{"compound": "monoclinic yttrium(III) selenide", "space_group": "C2/m", "method": "LDA", "formation energy from the elements [eV/atom]": -1.9}
{"compound": "triclinic BiIrSr2O6", "space_group": "P-1", "method": "SevenNet-l3i5 (machine-learned potential)", "remark": "not the ground state", "formation energy from the elements [eV/atom]": -1.7}
{"compound": "chalcopyrite-ordered GaInAs2", "method": "PET-OMat-S (machine-learned potential)", "formation energy from the elements [eV/atom]": -0.3}
{"compound": "CeCuOS", "space_group": "P4/nmm", "method": "LDA", "remark": "doubtful: it includes the strain energy of another functional's geometry", "formation energy from the elements [eV/atom]": -2.1}
{"compound": "ScGeSb", "space_group": "P4/nmm", "method": "TM", "formation energy from the elements [eV/atom]": -0.6}
{"compound": "tetragonal Al2Ru3TaTi4", "space_group": "P4mm", "method": "HSE06", "remark": "doubtful: it includes the strain energy of another functional's geometry", "formation energy from the elements [eV/atom]": -0.6}
{"compound": "GaTi2N MAX phase", "method": "RPA@r²SCAN", "formation energy from the elements [eV/atom]": -1.2}
{"compound": "tetragonal Ag2TiZrSi4", "space_group": "P4mm", "method": "r²SCAN+SOC", "formation energy from the elements [eV/atom]": -0.3}
{"compound": "rhombohedral Fe3VTa2", "space_group": "R-3m", "method": "r²SCAN+rVV10", "remark": "doubtful: it includes the strain energy of another functional's geometry", "formation energy from the elements [eV/atom]": -0.1}
{"compound": "RbNaLi2S2", "space_group": "P4mm", "method": "r²SCAN+D3(BJ)", "formation energy from the elements [eV/atom]": -1.4}
{"compound": "orthorhombic GaB2Sb3", "space_group": "Imm2", "method": "rVV10", "formation energy from the elements [eV/atom]": 0.3}
{"compound": "TaNbRuCu", "space_group": "P2/m", "method": "LDA", "formation energy from the elements [eV/atom]": 0.0}
{"compound": "tetragonal Ru2MnNb", "space_group": "P4/mmm", "method": "AM05", "remark": "doubtful: it includes the strain energy of another functional's geometry", "formation energy from the elements [eV/atom]": -0.1}
{"compound": "orthorhombic HfGe", "space_group": "Cmcm", "method": "r2SCAN", "formation energy from the elements [eV/atom]": -0.7}
{"compound": "monoclinic Sn2BaO3", "space_group": "C2/c", "method": "r²SCAN+D3(BJ)-ATM", "remark": "doubtful: it includes the strain energy of another functional's geometry", "formation energy from the elements [eV/atom]": -2.0}
{"compound": "WRuCoPd", "space_group": "Pmmm", "method": "MS-B86bl", "remark": "doubtful: it includes the strain energy of another functional's geometry", "formation energy from the elements [eV/atom]": 0.0}
{"compound": "cubic ZnIn", "space_group": "Fd-3m", "method": "PBEsol", "formation energy from the elements [eV/atom]": 0.2}
{"compound": "trigonal Al2ZnAu2La", "space_group": "P-3m1", "method": "TM", "formation energy from the elements [eV/atom]": -0.5}
{"compound": "tetragonal Zn2La3Si", "space_group": "P4/mmm", "method": "optB88-vdW", "remark": "doubtful: it includes the strain energy of another functional's geometry", "formation energy from the elements [eV/atom]": -0.4}
{"compound": "CuCNTe", "space_group": "R3m", "method": "SCAN", "remark": "doubtful: it includes the strain energy of another functional's geometry", "formation energy from the elements [eV/atom]": 0.3}
{"compound": "InY2Ag", "space_group": "P4/mmm", "method": "r²SCAN+SOC", "formation energy from the elements [eV/atom]": -0.5}
{"compound": "orthorhombic TaTi2CN2", "space_group": "Imm2", "method": "optPBE-vdW", "formation energy from the elements [eV/atom]": -1.4}
{"compound": "rhombohedral ZnBiAsO", "space_group": "R-3m", "method": "HSE06", "remark": "doubtful: it includes the strain energy of another functional's geometry", "formation energy from the elements [eV/atom]": -0.5}
{"compound": "trigonal SnScIO6", "space_group": "P312", "method": "HSE06", "formation energy from the elements [eV/atom]": -1.4}
{"compound": "monoclinic Na4HClBr2", "space_group": "P2/m", "method": "SOGGA", "formation energy from the elements [eV/atom]": -1.3}
{"compound": "hexagonal Zn6Ta2Sc", "space_group": "P6/mmm", "method": "LAK", "remark": "doubtful: it includes the strain energy of another functional's geometry", "formation energy from the elements [eV/atom]": -0.1}
{"compound": "tetragonal AgRbSi2", "space_group": "P4/mmm", "method": "AM05", "formation energy from the elements [eV/atom]": 0.5}
{"compound": "monoclinic Al4GaP2N3", "space_group": "C2", "method": "PBEsol", "formation energy from the elements [eV/atom]": -0.8}
{"compound": "orthorhombic CuRh2W", "space_group": "Pmmm", "method": "HSE06", "formation energy from the elements [eV/atom]": -0.2}
{"compound": "tetragonal FeMn2Ti3", "space_group": "P4/mmm", "method": "r2SCAN", "remark": "doubtful", "formation energy from the elements [eV/atom]": -0.2}
{"compound": "monoclinic HfTeS4", "space_group": "C2/m", "method": "LDA", "formation energy from the elements [eV/atom]": -0.9}
{"compound": "tetragonal ZnPtSr", "space_group": "P4/nmm", "method": "r2SCAN", "formation energy from the elements [eV/atom]": -0.8}